Computed values

## MoTeS4 [P2/m], +3% biaxial strain in the (100) plane
rVV10 results
remark: doubtful: it relaxed to a cell whose proportions differ from the given one's by over 8%; without LO-TO splitting
ω$_{max}$(Γ): 290 cm-1

## AlIn$_{3}$NAs$_{3}$ [Pmm2, #25], at 2 GPa
GFN1-xTB (tight binding) results
remark: doubtful: it relaxed to a cell whose proportions differ from the given one's by over 8%; without LO-TO splitting
ω$_{max}$(Γ): 445 cm-1

## CuZr$_{4}$Hf [P4/mmm, #123], constrained to the HfZr$_{4}$Ag lattice
PET-OMAD-S (machine-learned potential) results
remark: without LO-TO splitting
ω$_{max}$(Γ): 149 cm-1

## BaMgH2O2At2 [Cm]
DFT-PBEsol results
remark: without LO-TO splitting
ω$_{max}$(Γ): 3536 cm-1